Simulation summary

According to DFT-PBEsol, BaMg2P2O8 (R-3) has a static dielectric constant of 10.

At the DFT-PBEsol level, La2 Lu1 O4 Te2 Y1 (Amm2, no. 38) shows a static dielectric constant of 23.